Computed values

Task: estimate the r2SCAN meta-GGA result for K3Hg3(SO3)2Br5 in Pnma.
Answer: ΔE_f -1.31 eV per atom

Task: estimate the r2SCAN meta-GGA result for NbZn12 in I4/mmm.
Answer: calculated electronic band gap 0.00 eV